InAgTe2O8 (space group C2/m, no. 12), biaxially strained by +1.5% in the (001) plane by HSE06 (remark: without LO-TO splitting) -> highest zone-center phonon 871 cm-1